crystal & symmetry & system & theory & remark & result \\
\hline
SnHg$_{2}$Se$_{4}$ & I$\bar{4}$ & positive charge carriers (holes) & HSE06 with spin–orbit coupling & - & (PF/τ)_max (300 K, abs(S) ≥ 100 μV/K) 6.8 ×10¹⁰ W/(m K² s); (PF/τ)_max (600 K, abs(S) ≥ 100 μV/K) 27 ×10¹⁰ W/(m K² s) \\
Sn$_{2}$AgAs$_{3}$ & Cc & positive charge carriers (holes) & r²SCAN with spin–orbit coupling & The undoped crystal's own electrons and holes change the coefficient by 10 μV/K or more up to 10¹⁹ per cm³ at 300 K, up to 10²⁰ at 600 K and up to 10²⁰ at 900 K, and the second set's often at heavier doping and lower temperature too. Those values, of which some even have their sign reversed, hang on the overlap, and on giving electrons and holes the same relaxation time. r2SCAN can close a real gap. HSE06 gives these bands a gap of 0.04 eV & (PF/τ)_max (600 K, abs(S) ≥ 100 μV/K) 13 ×10¹⁰ W/(m K² s); (PF/τ)_max (900 K, abs(S) ≥ 100 μV/K) 21 ×10¹⁰ W/(m K² s) \\
La4Ni3O8 & I4/mmm & - & r²SCAN+U & - & one-dimensional rms displacement of La atoms at 298 K 0.073 Å; one-dimensional rms displacement of Ni atoms at 298 K 0.088 Å; one-dimensional rms displacement of O atoms at 298 K 0.086 Å \\
InPtLa & P$\bar{6}$2m & - & PBEsol with spin–orbit coupling & - & r.m.s. band velocity at the Fermi level 0.34 ×10⁶ m/s; logarithmic average phonon frequency ω$_{log}$ 10 meV; ħω̄_2 12 meV; λ⟨ω²⟩ 60 meV²; phonon energy ħω where cumulative λ(ω) reaches λ/2 10 meV; maximum phonon energy 21 meV \\
kesterite-type copper zinc germanium sulfide & - & n-type carriers & HSE06 with spin–orbit coupling & - & thermopower S with 1e+18 carriers/cm³ at 600 K -464 uV/K; thermopower S with 1e+19 carriers/cm³ at 600 K -281 uV/K; thermopower S with 1e+20 carriers/cm³ at 600 K -152 uV/K; thermopower S with 1e+21 carriers/cm³ at 600 K -60 uV/K \\
GaInCa$_{2}$O$_{5}$ & Cmc2$_{1}$ & - & DFT (r2SCAN) & signs depend on the cell's orientation & second harmonic generation (SHG) coefficient d$_{32}$ -2.22 pm/V; second harmonic generation (SHG) coefficient d$_{33}$ 0.67 pm/V; second harmonic generation (SHG) coefficient d$_{31}$ 0.42 pm/V \\
EuI$_{2}$ (europium(II) iodide) & Pnma & at 300 K & r²SCAN+rVV10 & - & size of cubic forces relative to harmonic forces in per cent for classical thermal motion 25; percent of heat-carrying phonon scattering due to four-phonon processes 8; coherences' conductivity κ$_{C}$ as a percentage of total lattice thermal conductivity 9 \\
Ga$_{2}$ZnTe$_{2}$Se$_{2}$ & P1 & at 600 K & r²SCAN+rVV10 & - & κ$_{L}$ 3.2 W/m-K; κ$_{L}$ (isotopically pure) 3.2 W/m-K; lattice thermal conductivity at a crystallite size of 100 nm 2.0 W/m-K; lattice contribution to the thermal diffusivity 2.1 mm²/s; isochoric heat capacity per unit volume 1.52 MJ/(m³ K); heat-capacity-weighted anharmonic phonon linewidth as a percentage of frequency 2.2 \\
Ni$_{5}$Ba$_{6}$O$_{15}$ & R32 & at 300 K & r²SCAN+U & - & size of cubic forces relative to harmonic forces in per cent for classical thermal motion 15; percent of heat-carrying phonon scattering due to four-phonon processes 6; coherences' conductivity κ$_{C}$ as a percentage of total lattice thermal conductivity 24 \\
Mg2SnSiN4 & I-42m & holes & r²SCAN with spin–orbit coupling & - & thermopower S with 1e+18 carriers/cm³ at 900 K 734 uV/K; thermopower S with 1e+19 carriers/cm³ at 900 K 536 uV/K; thermopower S with 1e+20 carriers/cm³ at 900 K 338 uV/K; thermopower S with 1e+21 carriers/cm³ at 900 K 145 uV/K \\
FeSO$_{3}$ (iron(II) sulfite) & R$\bar{3}$ & at 300 K & r²SCAN+U & - & phonon thermal conductivity along the a axis 2.1 W/m-K; κ$_{L}$,b 2.1 W/m-K; κ$_{lat}$ (c axis) 2.5 W/m-K \\
AuK$_{2}$P & Cmcm & positive charge carriers (holes) & HSE06 with spin–orbit coupling & - & thermopower S with 1e+18 carriers/cm³ at 600 K 738 uV/K; thermopower S with 1e+19 carriers/cm³ at 600 K 540 uV/K; thermopower S with 1e+20 carriers/cm³ at 600 K 343 uV/K; thermopower S with 1e+21 carriers/cm³ at 600 K 154 uV/K \\
PbS$_{3}$ & P2$_{1}$/m & - & HSE06 with spin–orbit coupling & - & smallest principal value of intrinsic σ/τ at 300 K 3.9e-06 ×10¹⁸ per Ω m s; smallest principal value of intrinsic σ/τ at 600 K 0.0031 ×10¹⁸ per Ω m s; smallest principal value of intrinsic σ/τ at 900 K 0.037 ×10¹⁸ per Ω m s \\
CoLaSeO$_{6}$ & P312 & - & DFT (r2SCAN) & - & NLO coefficient d$_{powder}$ 2.35 pm/V; largest nonlinear optical coefficient d with fundamental and second harmonic polarised in the same direction 3.40 pm/V; Miller δ 0.045 pm/V \\
ZnMgS$_{2}$ & I$\bar{4}$2d & at 600 K & DFT (r2SCAN) & - & 50% thermal conductivity accumulation frequency 44 cm^-1; 90% thermal conductivity accumulation frequency 124 cm^-1 \\
Cd8Te7Se & F-43m & - & DFT (r2SCAN) & - & hole polaron binding energy (Fröhlich model) 16 meV; electron polaron binding energy (Fröhlich model) 7 meV \\
SnMn$_{2}$CaO$_{6}$ & R3 & - & r²SCAN+U and HSE06 & - & frequency of the strongest IR mode 464 cm^-1; IR intensity of the most intense mode 2691 km/mol; total integrated IR intensity 7660 km/mol; highest LO frequency of the IR-active modes 629 cm^-1 \\
ZnCdSi$_{2}$As$_{4}$ & I$\bar{4}$ & - & DFT (r2SCAN) & - & rms thermal displacement of As atoms parallel to c at 298 K 0.091 Å; rms displacement of As perpendicular to c at 298 K 0.088 Å \\
Ca$_{3}$GeSi$_{2}$O$_{9}$ & P$\bar{1}$ & - & DFT (r2SCAN) & - & frequency of the strongest IR mode 888 cm^-1; IR intensity of the most intense mode 1428 km/mol; total integrated IR intensity 9759 km/mol; highest LO frequency of the IR-active modes 1073 cm^-1 \\
GaSm$_{3}$ & Pm$\bar{3}$m & - & DFT (r2SCAN) & - & phonon energy at which the cumulative resistivity at 77 K reaches 50% of its total 6.7 meV \\
Al$_{2}$CaSe$_{4}$ & Cccm & - & r²SCAN+rVV10 & - & Ca-projected mean phonon frequency 128 cm^-1; Al-projected mean phonon frequency 315 cm^-1; Se-projected mean phonon frequency 144 cm^-1 \\
Sr2ZnSbP & Cmc21 & - & HSE06 with spin–orbit coupling & - & S$_{undoped}$(300 K) 468 uV/K; S$_{undoped}$(600 K) 227 uV/K; S$_{undoped}$(900 K) 149 uV/K \\
Al$_{3}$AsSe$_{3}$ & Cm & at 300 K & r²SCAN+rVV10 & - & phonon thermal conductivity along the a axis 8.8 W/m-K; κ$_{L}$,b 17 W/m-K; κ$_{lat}$ (c axis) 8.3 W/m-K \\
CdMg$_{4}$Te$_{5}$ & P3m1 & n-type carriers & r²SCAN with spin–orbit coupling & - & thermopower S with 1e+18 carriers/cm³ at 600 K -364 uV/K; thermopower S with 1e+19 carriers/cm³ at 600 K -168 uV/K; thermopower S with 1e+20 carriers/cm³ at 600 K -49 uV/K \\